Simulation summary

PET-OMat-S (machine-learned potential) run on niobium subnitride (I41/amd, No. 141) finished: cell volume per atom = 14.0 Å^3/atom
HSE06 run on 2H-tungsten telluride (P63/mmc, No. 194), -1.5% axial strain in the [11-20] direction finished: theoretical lowest direct bandgap = 1.497 eV, median photon energy of the optical transitions = 4.174 eV
r²SCAN run on PdO2F (C2221, No. 20), ε_biax = +3% in the (010) plane, all other strains zero finished: mean nearest-neighbor separation = 1.674 angstrom, minimum first-shell coordination distance d_min of O = 1.310 angstrom, longest O–neighbour distance in the first coordination sphere = 1.310 angstrom
r²SCAN run on SrTaNO2 (Ima2, No. 46), biaxially strained by -4.5% in the (001) plane finished: cell volume per atom = 12.7 Å^3/atom
LDA run on PtCoCu6 (P4/mmm, No. 123) finished: electronic DOS in a window of about ±0.2 eV centered on the Fermi energy = 0.798 states/eV per atom, spin polarization near the Fermi level = -58.10 %, maximum local spin moment = 1.297 μ_B
PBEsol run on LaCuAuGa2 (I-4m2) finished: cell volume per atom = 19.2 Å^3/atom
LDA run on TaW2Mo5 (P4/mmm, No. 123) (remark: doubtful: it includes the strain energy of another functional's geometry) finished: energy relative to the I4/mmm ordering = -0.859 meV per atom
r²SCAN+rVV10 run on MnGeO2 (Cmc21, No. 36), biaxially strained by +1% in the (010) plane finished: cell volume per atom = 13.4 Å^3/atom